Calculated properties

1. BaSrHfS$_{4}$ (Cmmm): vdW-DF3-opt2 calculated minimum direct energy gap 0.703 eV
2. Sc$_{6}$MnGeN (F-43m): DFT-PBEsol density of states within about 0.2 eV of the Fermi energy 0.964 states/eV per atom, spin polarization near E$_{F}$ -22.02 %, maximum site-projected spin moment 3.637 Bohr magnetons
3. Ge2AsP (Amm2): MS2 density of states within about 0.4 eV of the Fermi energy 0.224 states/eV per atom
4. MnAl$_{2}$Ge (Cmcm), spins alternating (100) planes: MS1 magnetization M 0.00 μB per atom
5. CsCl-type TiAu: LDA (VWN) (remark: doubtful) magnetization M 0.13 μB per atom
6. YNi$_{2}$C$_{2}$ (Fddd): DFT-HSE06 ΔE$_{f}$ 0.08 eV/atom
7. Hg$_{5}$ZnSe$_{5}$Te (Pmm2): WC (remark: doubtful: it includes the strain energy of another functional's geometry) ΔE$_{f}$ -0.25 eV/atom
8. Mg$_{3}$PdAu$_{5}$Zn$_{3}$ (Imm2): DFT-r2SCAN volume per atom 16.1 Å^3/atom
9. KPtO$_{6}$I (P312): DFT-r2SCAN polycrystalline shear modulus in the Voigt-Reuss-Hill approximation 29.08 GPa, VRH Young's modulus 75.33 GPa, elastic stiffness coefficient c$_{11}$ 182.4 GPa, elastic stiffness coefficient c$_{12}$ 94.10 GPa, elastic stiffness coefficient c$_{13}$ 23.47 GPa
10. Ba$_{2}$HfTaO$_{6}$ (P4/mmm), +2% biaxial strain in the (110) plane, other dimensions held: DFT-PBEsol density of states within about 0.2 eV of the Fermi energy 0.241 states/eV per atom, strain energy per atom 14.18 meV per atom, mean in-plane stress (negative in compression) 8.051 GPa
11. VZrS$_{2}$Se$_{2}$ (P-3m1), at 1 GPa: LDA (VWN) maximum site-projected spin moment 0.865 Bohr magnetons
12. Mg$_{4}$SnSe$_{5}$ (R-3m), +3.38% shear strain between [0001] and [11-20]: r2SCAN+D3(BJ) calculated minimum direct energy gap 1.878 eV